Calculated properties

DFT (r2SCAN) run on RbKCu2F8 [I-4] finished: E_form = -2.1 eV atom⁻¹
DFT (r2SCAN) run on SmRu3B2 [P6/mmm] finished: interband contribution to ε_2 at 0.5 eV = 57, interband contribution to ε_2 at 0.75 eV = 54, interband contribution to ε_2 at 1 eV = 55, interband contribution to ε_2 at 1.25 eV = 42, interband contribution to ε_2 at 1.5 eV = 20, interband contribution to ε_2 at 2 eV = 14
r2SCAN+U run on RbCrReO6 [C2] finished: 300 K effective density of valence-band states N_V = 8.1e+20 cm⁻³, E(VB) − E(VB−1) in the spin channel of the valence-band maximum = 0.28 eV, E_VBM − E_VBM(opposite spin) = 0.99 eV
DFT (r2SCAN) run on Ni6RhZn [P4/mmm] finished: unscreened Drude plasma frequency ħω_p = 5.62 eV, lowest principal unscreened plasma frequency = 5.30 eV, quasi-static Q_LSPR (−ε_1/ε_2) at 633 nm = 0.57, solar absorptance α_s (opaque) = 28 %, visible light transmittance of a 10 nm film = 19 %, width of the energy range where the principal components of Re ε differ in sign = 0.00 eV
DFT (r2SCAN) run on BaSiF6 (barium fluosilicate) [R-3m] finished: rigidity modulus = 28.8 GPa, modulus of elasticity = 74.8 GPa, negative ratio of transverse to axial strain = 0.30, mass per unit volume = 4.44 g/cm^3, B = 62.4 GPa, universal elastic anisotropy index = 0.85; vs experiment: density = 4.29 g/cm³ (rhombohedral)
DFT (r2SCAN) run on LiMnPaS4 [Imma] finished: energy above the hull (EAH) = 9 meV/atom, cohesive energy per atom = 4.83 eV atom⁻¹, mass per unit volume = 4.45 g/cm^3, ΔH_f (incl. SOC) = -1.554 eV atom⁻¹
r2SCAN+rVV10 run on Fr2HfS3 [Cmcm] finished: occupation n_5d per Hf atom = 2.7, occupation n_3p per S atom = 4.9, occupied S 3p band center relative to the valence band maximum = -1.53 eV
r2SCAN shifted to the HSE06 gap run on NaBaNdSi3O9 [P2_12_12_1] (remark: 4f levels left out) finished: direct absorption onset at α = 1 μm⁻¹ = 7.20 eV, calculated E_onset − E_g = 0.57 eV, direct absorption onset at α = 10 μm⁻¹ = 7.80 eV, α at 589 nm (direct transitions only) = 0.00 per μm, ideal solar cell efficiency η (thickness L = 0.5 μm, direct absorption) = 0.0 %
DFT (r2SCAN) run on HoPt3 [Pm-3m] finished: L* value = 79, CIELAB red-green coordinate a* = -5, CIELAB b* = -9, chroma C* = 10
DFT (r2SCAN) run on NbRh2Al3 [P4/mmm] finished: elastic tensor component C11 = 317 GPa, elastic tensor component C12 = 124 GPa, elastic tensor component C13 = 137 GPa, elastic tensor component C33 = 262 GPa, elastic tensor component C44 = 128 GPa, elastic tensor component C66 = 81.0 GPa
DFT (r2SCAN) run on Y5Si3 [I4/mcm] finished: electronic density of states at the Fermi level N(E_F) = 0.93 per eV per atom
r2SCAN+U+rVV10 run on NaMn2InCl6 [C2/c] finished: mean Mn spin magnetic moment including the spin polarization it induces = 5 μB